Calculated properties

[PBEsol on r2SCAN geometries] an extra La atom in amorphous Si2N2O, charge +1, Fermi level at mid-gap, mean over cells' lowest sites (remark: not checked against measurements; a learned potential made the glass; the guest binds to a flaw of the glass in some cells; the glass settled further in some cells): solution energy relative to bulk La = -2.60 eV, incorporation energy relative to an isolated La atom = -7.34 eV
[GGA-PBEsol] bcc molybdenum, Pt_Mo defect (remark: this method missed its lab check): relaxation volume = -0.3 Å3, dE_f/dε for biaxial strain in the (110) plane, tension positive = 6 meV/%, strain derivative of the defect formation energy under uniaxial tension along [100] = 3 meV/%
[PBEsol ΔSCF on r2SCAN+rVV10 geometries] adsorbate-free Rh(111), N atom (bonded to 2 H and C, and to Rh of the surface) of intact adsorbed MeNH2, coverage 1.01 per nm² (remark: not checked against measurements): core-level N 1s binding-energy shift (relative to N bonded to 2 H and C in gaseous MeNH2, after adding the adsorbate-free surface's work function) = 0.00 eV
[ωB97M-V//r2SCAN+rVV10] amorphous HfO2 with 6.7 OH per 100 Å² of surface, reaction Ru(tmm)(CO)3 → Ru(tmm)(CO)2* + CO (Ru(tmm)(CO)3 = tricarbonyl(trimethylenemethane)ruthenium) at a full inhibitor layer of 3-hexyne (bound by hexyne + H* → C6H11*; 2.5 per nm²), 1.19 nm² cell (remark: not checked against measurements; a higher saddle may lie on the way; from a constrained structure, not a true saddle; one patch of a glass that a learned potential made): saddle-point energy relative to the isolated reactants = 2.91 eV, activation barrier relative to the adsorbed state = 3.54 eV, ETS(inhibited) − ETS(uninhibited), each at its best site = 2.20 eV
[GGA-PBEsol] ruthenium (P6_3/mmc, #194), H atoms dispersed at random in the lattice interstices, 12.0 per 100 lattice sites: typical nearest-neighbor distance d(H–H) = 2.71 Å, typical nearest-neighbor distance from H to Ru = 1.91 Å, typical nearest-neighbor distance d(Ru–Ru) = 2.61 Å
[DD-PBE0] H interstitial in amorphous In-Ga-O (In:Ga = 1:1), 180-atom sample no. 4 (remark: a learned potential made the glass; not checked against measurements): Ec − E(+1/-1) between the ground-state sites of the two charge states (q = -1: hydride only) = -0.48 eV, depth of the thermodynamic transition level ε(+1/-1) below the CBM, using the most stable site for each charge = 0.11 eV
[r2SCAN ΔSCF on r2SCAN+rVV10 geometries] α-cristobalite SiO2(101) with 4.9 single silanols per nm², O atom (in C4H10AlO4; bonded to H and O) of the adsorbed product of the step O-AlMe(OiPr)* + O3 → O-AlMe(OCMe2-OOOH)* (earlier: AlMe2(OiPr) monomer binds at O-H and loses Me as CH4), coverage 0.61 per nm² (remark: its lab check passed, but had no case like this; the product may have lower forms; less sure, as electrons probably drifted into a level that the hole pulls down): BE(O 1s) relative to E_vac of the surface prior to adsorption (single-line experimental calibration) = 539.17 eV, O 1s relative binding energy (substrate line set to zero) = 1.19 eV, final-state term of ΔEB(O 1s) relative to the substrate peak = -0.09 eV
[r2SCAN meta-GGA] a-Al2O3/a-InGaZnO4 interface with a nearby oxygen vacancy, 1.5 Å into the amorphous InGaZnO4 from interface 1, total charge +1, reaction: H in the O vacancy → the vacancy + H on a nearby anion (remark: one path at one site in one model; only H's modes are counted; not checked against measurements): ΔZPE of the forward barrier for H = -0.049 eV, ZPE correction to the forward barrier (D) = -0.035 eV, ΔE_ZPE,rev (H) = -0.179 eV, ΔZPE‡_rev (D) = -0.127 eV, ΔE_ZPE (reaction, H) = 0.130 eV, ZPE correction to the reaction energy (D) = 0.092 eV